DFT results

With HSE, we obtain for the F-Y pair ($\mathrm{F_{O}}$–$\mathrm{Y_{Zr}}$) in m-ZrO$_{2}$ (charge +1, spin 1/2, on the O site with 3 Zr at a mean 2.09 Å, about C1 symmetry) a net spin on all the F atoms of 0.00 electrons, a net spin on all the O atoms of 1.04 electrons, a net spin on all the Y atoms of 0.00 electrons and a net spin on all the Zr atoms of -0.04 electrons.

With RPBE on r²SCAN geometries, we obtain for Pt impurity in Al$_{3}$Nb [I4/mmm, no. 139] (rich limits set by the pure elements or spontaneous vacancies, ignoring other compounds) (remark: the same calculation in r2SCAN missed its lab check) an equilibrium activation energy of diffusion by Al vacancies, from its most stable site (Nb-rich) of 3.72 eV and an equilibrium activation energy of diffusion by Al vacancies, from its most stable site (Al-rich) of 4.95 eV.

Calculations on the band of the bend of OH bonded to Hf and Si (one mode per cell) at the reacting site after the step O-HfI3* + H → O-HfI2* + HI (earlier: HfI4 binds at O-H and loses I as HI) on hydroxylated (101) face of α-cristobalite SiO$_{2}$ with 4.9 OH nm⁻² present as single silanols (1.6 nm² cell) with r²SCAN+rVV10 (remark: not checked against measurements; the product may have lower forms) yield an infrared intensity (per cell, field normal to the surface) of 110 km/mol.

Calculations on the Pt(111)/w-AlN(0001)/Pt(111) capacitor in short circuit (8 cation planes thick, fcc Pt strained to fit the film, single domain, with 1/3 O added for each outermost cation at its top interface) with LDA on r²SCAN+rVV10 geometries (remark: not checked against measurements; an electrode reconstructed; an interface reacted; such voltages were far off in lab checks, mostly with the wrong sign) yield a built-in voltage (top electron barrier minus bottom, at zero displacement field) of -0.69 V.

With PBEsol at r²SCAN's lattice, we obtain for the F-P pair ($\mathrm{F_{N}}$–$\mathrm{P_{N}}$) in wurtzite GaN [P6$_{3}$mc, no. 186] (charge +2, Cs symmetry) a mean distance from P to 4 Ga neighbours (for the defect's P, 72-site cell, one k-point) of 2.206 Å and a mean distance from F to 4 Ga neighbours (for the defect's F, 72-site cell, one k-point) of 2.201 Å.

With optB88-vdW//rev-vdW-DF2, we obtain for SiH$_{2}$Cl$_{2}$ on Si-terminated CoSi$_{2}$(111) with 3.4 acac nm⁻² preadsorbed (1.49 nm² cell, acac: acetylacetonate) (remark: the same calculation in rev-vdW-DF2 missed its lab check on clean surfaces; the surface itself rearranges; the layer rearranges into a lower form than its reference; an adsorbed state may be short-lived; the layer has a lower arrangement that the search missed) an adsorption energy (negative if bound) of -0.35 eV.

Calculations on Ti diffusion along the Cu(111)/β-Si$_{3}$N$_{4}$(0001) coincidence interface (matched at 9:1 surface cells, rotated by 0°, Si3N4 strained by -0.3% and -0.3%) with r²SCAN (remark: this method missed its lab check; an idealized interface) yield an energy of the substitutional Ti above the most stable state of Ti there of 0.00 eV, an energy of the pair of substitutional Ti and a vacancy on Cu sites above the most stable state of Ti there of 0.05 eV and an energy of the Ti interstitial or interstitialcy above the most stable state of Ti there of 0.29 eV.

With HSE06 on r²SCAN geometries, we obtain for an O atom (bonded to 1 In and 2 Ga at 1.84 to 2.16 Å) (the higher in coupling of 2 such) in amorphous In-Ga-O with In:Ga = 1:2 (defect-free, quenched sample 5) (remark: such values missed their lab check; a learned potential made the glass) a quadrupole coupling C_Q of ¹⁷O of 6.25 MHz.

Calculations on an O atom (bonded to P of the surface) of adsorbed atomic O on bare InP(110) (coverage 0.68 per nm²) with PBEsol ΔSCF on r²SCAN+rVV10 geometries (remark: not checked against measurements) yield a core-level O 1s binding-energy shift (relative to O bonded to 2 H in gaseous H2O) of -5.74 eV.

With r²SCAN ΔSCF on HSE06 geometries, we obtain for an O atom (bonded to 2 Ge at 1.72 to 1.79 Å with an angle of 138°; 3.4 Å from the defect's centre; 0.5 Å into the amorphous GeO2 from the interface) at a Ge dangling bond (backed by three Ge) (charge -1; 0.5 Å into the Ge from the interface) in a stack of GeO$_{2}$ layer on the (111) surface of germanium (remark: atoms' shifts narrowly missed their lab check; one small model of the interface) a core-level O 1s binding-energy shift (relative to the same atom without the defect) of -0.30 eV.

With GGA-PBEsol, we obtain for the band of the rock of CH3 bonded to Si (mixed with the antisymmetric Si-C stretch of CH3 bonded to Si; the 3rd highest in wavenumber of 3 such; one mode per cell) at the reacting site after the step SiMe2(NMe2)2 → SiMe2(NMe2)* + NMe2* on clean ($\bar{1}$11) facet of m-HfO$_{2}$ (1.3 nm² cell) (remark: such values missed their lab check in r2SCAN+rVV10; the product may have lower forms) a harmonic wavenumber of 660 cm-1.

Calculations on an In atom (bonded to 5 O; 3.94 Å from the defect) at an O vacancy (charge +2; the missing O was bonded to 3 In; nearest metals In at 2.3 Å, In at 2.6 Å, Ga at 2.9 Å, In at 3.3 Å and Ga at 3.4 Å) in amorphous In-Ga-O with In:Ga = 2:1 with LAK on r²SCAN geometries (remark: such values missed their lab check, which had only other elements; a learned potential made the glass) yield a quadrupole coupling C_Q of ¹¹⁵In of 112 MHz.

With HSE, we obtain for Ru substituting for Ga ($\mathrm{Ru_{Ga}}$) in ordered Ga$_{0.25}$Al$_{0.75}$P [P$\bar{4}$3m, no. 215] (an ordered alloy) (remark: a charge may not be stable) a lowest stable charge of -2 e.

With ωB97M-V/SMD//B3LYP-D4, we obtain for the OH⁻-induced splitting of the Sc–O bond in a water-solvated scandium silicate cluster (Sc(OH)$_{2}$(H$_{2}$O)-OSi(OH)$_{3}$) (3 further explicit waters, etchant at 1 mol/L, hydrolysis) (remark: this method missed its lab check; the metal has fewer neighbors than in many solids, so may react far more easily than its film; the metal may hold too few waters; ωB97M-V's barriers on metals are below measured ones; forms with a further bridge, which can be much lower, were left out) a Gibbs energy barrier at 25 °C (largest rise from the reactants or any minimum reached first) of 42.0 kJ/mol and a log10 of the Eyring rate per bond in s⁻¹ (25 °C, 1 mol/L of etchant) of 5.4.

With r²SCAN, we obtain for substitutional Mn on Ni sites at the NiAl(110)/TaN(0001) interface (WC-type TaN, Ta-terminated) (one solute atom per 1.51 nm², matched at 13:20 surface cells, rotated by 16.1°, TaN strained by 1.5% and -0.6%) (remark: this method missed its lab check; an idealized interface, with no sites tried inside the TaN; the host has moments that may be an artifact; the conductor would break within itself first) a Rice-Wang change in the work of separation per solute atom (negative if embrittling) (solute on the TaN fracture surface) of 0.23 eV and a change in the work of separation per area (solute on the TaN fracture surface) of 0.02 J/m².

Calculations on a Ga atom (bonded to 5 O at 1.81 to 2.11 Å) in amorphous In-Ga-O with In:Ga = 1:1 (defect-free, quenched sample 7) with HSE06 on r²SCAN geometries (remark: such values missed their lab check; a learned potential made the glass) yield a quadrupole coupling C_Q of ⁷¹Ga of -33.0 MHz.